DFT results

Formula & Case & Theory & Remark & ²H quadrupole coupling constant C_Q [MHz] & Asymmetry parameter of the nuclear quadrupole interaction \\
\hline
amorphous InGaZnO4 & H atom (of a hydroxyl; nearest O at 0.967 and 2.15 Å; its O has Ga at 1.91 Å (which has 4 O), Ga at 2.12 Å (5 O)) at interstitial H (charge -1; as a hydroxyl; nearest metals Ga at 2.6 Å, Ga at 2.7 Å, In at 2.9 Å, Ga at 3.0 Å and Ga at 3.4 Å) & HSE06 on r2SCAN geometries & such values missed their lab check, which had only other elements; a learned potential made the glass; metals trap two of the electrons, and in HSE06 such forms are almost never as stable as charge +1; includes a lasting rearrangement of the glass & 0.294 & 0.05 \\
amorphous Ga-Zn oxide (Ga:Zn = 1:1) & H atom (neighbours Ga at 1.62 Å (which has 3 O), Zn at 1.94 Å (3 O); nearest O at 2.85 and 2.87 Å) at an O vacancy holding one H (charge +1; as H on metal; the missing O was bonded to 2 Ga and 1 Zn; nearest metals Ga at 1.8 Å, Zn at 2.1 Å, Ga at 2.8 Å, Zn at 2.9 Å and Ga at 3.2 Å) & HSE06 on r2SCAN geometries & such values missed their lab check, which had only other elements; a learned potential made the glass & 0.077 & 0.12 \\
a-GaZnO (Ga:Zn = 5:1) & H atom (neighbours Ga at 1.58 Å (which has 3 O), Ga at 1.76 Å (4 O); nearest O at 2.29 and 2.45 Å) at an O vacancy with one H 4.0 Å away (charge +1; as H on metal; the missing O was bonded to 3 Ga; the metals nearest to the vacant site are Ga at 1.7 Å, Ga at 2.1 Å, Ga at 2.4 Å, Ga at 3.0 Å and Ga at 3.4 Å) & HSE06 on r2SCAN geometries & such values missed their lab check, which had only other elements; a learned potential made the glass; includes a lasting rearrangement of the glass & 0.108 & 0.14 \\
a-GaZnO (Ga:Zn = 1:5) & H atom (of a hydroxyl; nearest O at 0.987 and 1.73 Å; its O has Zn at 2.01 Å (which has 4 O), Zn at 2.04 Å (4 O), Zn at 2.24 Å (5 O)) at interstitial H (charge -1; as a hydroxyl; nearest metals Zn at 2.3 Å, Zn at 2.3 Å, Ga at 2.4 Å, Zn at 2.4 Å and Zn at 2.6 Å) & r2SCAN & such values missed their lab check, which had only other elements; a learned potential made the glass; it may ionize in a larger cell; metals trap two of the electrons, and in HSE06 such forms are almost never as stable as charge +1 & 0.223 & 0.09 \\